Calculated properties

crystal	space group	case	theory	remark	work function [eV]
Zr2WTiTe8	C2/m	sheet, 2L	MS-B86bl	-	4.69
LaGeI	P-3m1	sheet, thickness 1 layer	r²SCAN+D3(BJ)	doubtful	4.16
Ba2Ca3Ag2(110) slab	C2/m	8.4 Å thick film	r2SCAN meta-GGA	-	2.52
M-fergusonite samarium orthoniobate(110) slab	-	9.7 Å thick film	DFT (PBEsol)	-	4.35